Simulation summary

compound & symmetry & case & functional & E$_{surf}$ [J/m2] \\
\hline
Ni$_{16}$Nb$_{6}$Ge$_{3}$As$_{4}$(01$\bar{1}$2) & #166 & no spin & DFT-r2SCAN & 1.9 \\
potassium scandium zirconium nitride (KSc$_{6}$Zr$_{2}$N$_{9}$) & #65 & (010) face & DFT-r2SCAN & 0.9 \\
Ca-Ni-In compound CaNi$_{2}$In$_{2}$ & #12 & (40$\bar{1}$) face, no spin & DFT-r2SCAN & 0.9 \\
tantalum niobium arsenide (Ta$_{3}$NbAs$_{4}$) & #25 & (102) face & DFT-r2SCAN & 2.1 \\